formula & space group & system & method & theoretical E_gap [eV] \\
\hline
(010) WMoGeSi₃ surface & Cmcm & 11.9 Å film & HISS & 0.00 \\